Calculated properties

* BaPbHf2O6 in Imm2: DD-r2SCANH calculated E_gap 5.5 eV